First-principles data

At the DFT (r2SCAN) level, Ge1 Rh1 Yb1 (Pnma) shows a B_0 of 113 GPa.

At the DFT (r2SCAN) level, Al5 Ti3 (Cmmm) shows a color coordinate L* of 77, a CIELAB a* (+ red, − green) of 2, a b* of 2 and a C* of 2.

At the DFT (r2SCAN) level, ScPdPtAu (I-4m2) shows a V/N of 16.5 Å3/atom.

At the r²SCAN+rVV10 level, C₁₂H₁₂CoO₆ (P2₁/c) shows an electron occupation of the 3d subshell per cobalt atom of 7.2, a centre of gravity of the occupied Co 3d states with respect to the top of the valence band of -1.90 eV, an electron occupation of the 1s subshell per hydrogen atom of 0.6, a centre of gravity of the occupied H 1s states with respect to the top of the valence band of -7.29 eV, an electron occupation of the 2p subshell per carbon atom of 2.6 and a centre of gravity of the occupied C 2p states with respect to the top of the valence band of -5.97 eV.